Compound  Symmetry  System  Functional  Result
(001)-oriented Ba1 Ir1 O5 surface  P-1, #2  film thickness 13.2 Å  hybrid DFT (HSE06)  E_vac − E_VBM 5.34 eV
Nb2 Ru3 Ti1  P-3m1, #164  -  r²SCAN+D3(BJ)  formation energy -0.42 eV atom⁻¹
CaBi2SnO6  R3  Ga substituting for Sn, 1 in 4  HSE12s  calculated largest gap near E_F 3.969 eV; calculated HOMO-LUMO energy gap ΔE_HL 0.000 eV; total spin moment m_s of the cell 1 Bohr magnetons; highest spin moment of any atom 0.070 Bohr magnetons
(101)-oriented Fe2 Ni3 Pt2 surface  I4/mmm, #139  film thickness 7.8 Å  BEEF-vdW  density of states within about 0.2 eV of the Fermi energy 1.298 states/eV per atom; electron spin polarization in an energy window around E_F -67.10 %; highest spin moment of any atom 2.916 Bohr magnetons